Calculated properties

Compound	Space group	System	Theory	Remark	Result
trigonal ScInCrWO8	P3m1, #156	-	PBEsol	doubtful	hole mass (harmonic mean over directions) 1.682 m_e
tetragonal MgY3Ir2(110) surface	P4/mmm, #123	9.8 Å thick film	HSE03	-	work function 3.4 eV
triclinic ordered AlP0.5As0.5	P1, #1	Si_As center (site 4 of 4), sublattice concentration 1/8	mBJ	doubtful: the moment doesn't fit the electron count, so bands are partly filled on this k-mesh	net spin moment of the cell 0.585 μB; largest spin moment on one atom 0.108 μB
tetragonal Co4Ga3Ge(110) surface	P4/mmm, #123	8.0 Å thick film	r2SCAN	doubtful	work function 4.6 eV